monoclinic HfO₂, N_O-Nb_Hf complex, charge -1, spin 1/2, on the O site with 4 Hf at a mean 2.20 Å, about C1 symmetry, nucleus: Nb with 6 O at 2.05 to 2.26 Å and 1 N at 2.12 Å, part of the defect and with the most spin
functional: PBEsol on HSE06 geometries
remark: transition-metal guests' couplings missed their lab check; much of the isotropic part may be the PAW potential's error; the PAW potential put a test molecule's isotropic part far off; the orbital term is left out, and may be large
⁹³Nb Fermi contact hyperfine coupling a_iso: -142 MHz

tetragonal rutile SnO₂, Nb_Sn-Zn_Sn complex, charge +1, spin 1, about C1 symmetry, nucleus: Nb with 6 O at 1.83 to 2.10 Å, part of the defect, 4.89 Å from the atom with the most spin
functional: PBEsol on HSE06 geometries
remark: transition-metal guests' couplings missed their lab check; not a gapped ground state in this method
⁹³Nb Fermi contact hyperfine coupling a_iso: -1.30 MHz
anisotropic hyperfine constant b of ⁹³Nb (A∥ = a + 2b): 0.13 MHz